Calculated properties

RuFeP₄ (#10), -1% equibiaxial strain in (001) by WC (remark: doubtful: the gap is so narrow that the bands may be inverted) -> CBM effective mass 1.15 m₀
C₁₈H₁₆N₄O₂ (#2), at 2 GPa by optB86b-vdW (remark: doubtful) -> CBM effective mass 6.25 m₀
Ca₄Sb₂S (#139) by rev-vdW-DF2 -> CBM effective mass 0.28 m₀
SrPtO3 (P6322) by LDA (remark: doubtful) -> CBM effective mass 1.77 m₀